{"compound": "BN (boron nitride)", "space_group": "F-43m, No. 216", "system": "neutral interstitial N, 32-atom cell, B-rich growth conditions", "method": "r2SCAN+rVV10", "E_form [eV]": 12.0}
{"compound": "Ga3Al2N5", "space_group": "Cm, No. 8", "system": "neutral vacant N site (site 3 of 5), 30-atom supercell, elemental reference states", "method": "r2SCAN meta-GGA", "remark": "doubtful: it includes the strain energy of another functional's geometry", "E_form [eV]": 4.8}
{"compound": "CoNiSi4", "space_group": "P4/mmm, No. 123", "system": "neutral interstitial Si, (001) biaxial strain ε = -1%, 24-atom cell, relative to the pure elements", "method": "DFT-LDA", "remark": "doubtful: it includes the strain energy of another functional's geometry", "E_form [eV]": 4.2}
{"compound": "In4PAsSb2", "space_group": "R3m, No. 160", "system": "neutral vacant As site, 32-atom supercell, elemental reference states", "method": "r2SCAN meta-GGA", "E_form [eV]": 2.5}
{"compound": "LiCuIn2Te4", "space_group": "I-4", "system": "neutral In-on-Li antisite, under +2% of biaxial strain in the (001) plane, 32-atom cell, from the pure elements", "method": "PBE+D4", "remark": "doubtful: it includes the strain energy of another functional's geometry", "E_form [eV]": 2.5}
{"compound": "W4MoN5", "space_group": "P-6m2, No. 187", "system": "neutral vacant N site (site 2 of 3), 40-atom supercell, elemental reference states", "method": "PET-OMAD-S (machine-learned potential)", "E_form [eV]": 0.8}
{"compound": "LaYAl2O6", "space_group": "R32, No. 155", "system": "neutral La on the Y site, 40-atom supercell, elemental reference states", "method": "DFT (PBE)", "remark": "doubtful: it includes the strain energy of another functional's geometry", "E_form [eV]": 0.1}
{"compound": "InGaSbBi", "space_group": "R3m, No. 160", "system": "neutral vacant In site, 28-atom supercell, elemental reference states", "method": "PET-OMAD-S (machine-learned potential)", "E_form [eV]": 0.9}
{"compound": "Ti3MoSi8", "space_group": "Imm2, No. 44", "system": "neutral Mo on the Ti site (site 2 of 2), 36-atom supercell, elemental reference states", "method": "DFT (PBE)", "E_form [eV]": 1.4}
{"compound": "rock-salt BaS", "space_group": "Fm-3m", "system": "neutral Cu interstitial, 32-atom cell, S-rich", "method": "DFT-LDA", "remark": "doubtful: it includes the strain energy of another functional's geometry", "E_form [eV]": 2.0}
{"compound": "ZnCdTe2", "space_group": "I-42d, No. 122", "system": "neutral vacant Zn site, 32-atom supercell, elemental reference states", "method": "optB88-vdW", "remark": "doubtful: it includes the strain energy of another functional's geometry", "E_form [eV]": 1.8}
{"compound": "ZnFe2HfO6", "space_group": "R3", "system": "neutral Zn vacancy, 40-atom cell, from the pure elements", "method": "r2SCAN+rVV10", "remark": "doubtful: it includes the strain energy of another functional's geometry", "E_form [eV]": 4.4}
{"compound": "H2NiO2", "space_group": "P-3m1", "system": "neutral O vacancy, 45-atom cell, from the pure elements", "method": "r2SCAN+rVV10", "E_form [eV]": 3.7}
{"compound": "Si2CGe", "space_group": "Cm, No. 8", "system": "neutral vacant Si site (site 1 of 6), 36-atom supercell, elemental reference states", "method": "PET-OMAD-S (machine-learned potential)", "E_form [eV]": 0.6}
{"compound": "In4PAs3", "space_group": "Cmm2, No. 35", "system": "neutral vacant In site (site 4 of 4), 32-atom supercell, elemental reference states", "method": "PET-OMAD-S (machine-learned potential)", "E_form [eV]": 3.5}
{"compound": "β-copper gallium oxide", "system": "neutral vacant O site (site 1 of 2), 32-atom supercell, elemental reference states", "method": "PBE+D3(BJ)", "remark": "doubtful: it includes the strain energy of another functional's geometry", "E_form [eV]": 2.1}